ZnAgSrBa (Amm2, #38) was studied in r2SCAN, where its states at the Fermi level per eV per atom of its element (Ba 5d) equals 1.22, its states at the Fermi level per eV per atom of its element (Sr 4d) equals 0.67, its states at the Fermi level per eV per atom of its element (Ag 4d) equals 0.028 and its states at the Fermi level per eV per atom of its element (Zn 3d) equals 0.005. Al8ScCa3 (P3m1, #156) was studied in r2SCAN, where its wavelength (dip in reflectance) equals 650 nm and its reflectance (dip in reflectance) equals 56 %. half-Heusler PdMgSb was studied in r2SCAN, where its unscreened plasma energy of free electrons equals 6.27 eV, its lowest plasmon equals 2.14 eV, its width of clear window above plasmon equals 0.32 eV, its plasmonic quality −ε1/ε2 at 633 nm equals 1.9, its sunlight absorbed by an opaque piece equals 36 % and its daylight through a 10 nm film equals 86 %. Within r2SCAN, Ni2SbTe (P-6m2, #187) is found to have a reflectance (450 nm) of 37 %, a reflectance (550 nm) of 60 %, a reflectance (633 nm) of 64 % and a reflectance (650 nm) of 65 %. Within r2SCAN, In8Pd3Sr3 (Immm, #71) is found to have a formation energy of -0.60 eV per atom. Mg3Ag2F8 (C2/m, #12) was studied in r2SCAN shifted to the HSE06 gap, where its onset of direct absorption at 1 per μm equals 5.34 eV, its calculated onset above band gap equals 0.78 eV, its onset of direct absorption at 10 per μm equals 7.79 eV, its direct absorption at 589 nm equals 0.00 per μm and its efficiency of an ideal solar cell 0.5 μm thick by direct absorption equals 0.0 %. Within r2SCAN, RhCr2Ag2S6 (C2/m, #12) is found to have a mean Bader charge (Ag) of 0.39 e, a mean Bader charge (Cr) of 1.41 e, a mean Bader charge (Rh) of 0.64 e and a mean Bader charge (S) of -0.71 e. TaC10N2H10Cl4 (C2/m) was studied in r2SCAN+rVV10, where its quadrupole coupling size (Ta) equals 1905 MHz, its highest NQR line (Ta) equals 404 MHz, its field gradient Vzz (Cl) equals 7.44 ×10²¹ V/m², its field gradient's asymmetry (Cl) equals 0.21, its quadrupole coupling size (Cl) equals 14.7 MHz and its highest NQR line (Cl) equals 7.40 MHz. Tm2DyNa3Te6 (C2/m, #12) was studied in r2SCAN+rVV10, where its formation energy equals -1.55 eV per atom. YPbCsCl6 (P312, #149) was studied in HSE06, where its calculated band gap equals 5.57 eV. Within r2SCAN, Sn3AgSr3 (C2/m, #12) is found to have a shear modulus of 26.9 GPa, a Young's modulus of 65.6 GPa, a Poisson ratio of 0.22, a density of 5.44 g/cm³, a hydrostatic bulk modulus of 39.0 GPa and a universal anisotropy index of 0.10. InGeSe3 (P-31m, #162) was studied in r2SCAN+rVV10, where its mean Bader charge (In) equals 1.19 e, its mean Bader charge (Ge) equals 0.76 e and its mean Bader charge (Se) equals -0.65 e. Within r2SCAN, RuCo2Hf3 (P4/mmm, #123) is found to have a formation energy of -0.55 eV per atom. Within HSE06, U3MnRb2O11 (R-3c, #167) is found to have a sizes of the largest moments within atomic spheres (Mn) of 4.30 μB. HfVO4 (C2/m) was studied in r2SCAN+U, where its magnetic moment equals 0.17 μB per atom. Within r2SCAN, W2LaGe2C (P4/mmm, #123) is found to have a states at the Fermi level of 0.37 per eV per atom. Within r2SCAN, PtNaRbH6 (P312, #149) is found to have a formation energy of -0.39 eV per atom. Within r2SCAN, Ni4Fe3V2 (C2/m, #12) is found to have a magnetisation of 0.75 T and a spin polarisation at Fermi level of -36 %. CaY3Se4 (Cmmm) was studied in r2SCAN, where its elastic constant (C44) equals 26.4 GPa, its elastic constant (C55) equals 81.2 GPa and its elastic constant (C66) equals 26.3 GPa. Within r2SCAN+rVV10, CoLa2Sb4 (P-4m2, #115) is found to have a mean Bader charge (La) of 1.51 e, a mean Bader charge (Co) of -0.24 e and a mean Bader charge (Sb) of -0.70 e. Within r2SCAN+rVV10, PuEr3Rb3S8 (R-3m, #166) (remark: 4f levels left out) is found to have an energy above hull of 15 meV/atom, a density of 4.96 g/cm³ and a net moment without 4f moments of 4 μB per formula unit. Within r2SCAN+rVV10 shifted to the HSE06 gap, Ra2AtBrF2 (P4mm, #99) is found to have a refractive index at 589 nm (across c) of 1.93 and a refractive index at 589 nm (along c) of 1.91. C6H7BrN2O2 (Fdd2, #43) was studied in HSE06, where its calculated least direct gap equals 3.14 eV and its calculated band gap with spin-orbit coupling equals 3.05 eV. Within r2SCAN, Ga3CuY (I4mm, #107) is found to have a mean Bader basin volume (Y) of 16.3 Å³, a mean Bader basin volume (Cu) of 16.6 Å³ and a mean Bader basin volume (Ga) of 18.3 Å³.